First-principles data

We ran MGGAC on Al5As4Sb (space group I-4) (+1.6% uniaxial strain along [001]) and found that its calculated min. direct gap is 2.473 eV.